Calculated properties

[BEEF-vdW, on RPBE's structures] SrNi2Ge2 [I4/mmm], (001) surface, slab: large: E_ads(S) from BEEF-vdW = -2.99 eV
[BEEF-vdW, on RPBE's structures] TcTi2Si6 [#21], (001) face, slab: large: E_ads(S) from BEEF-vdW = -1.93 eV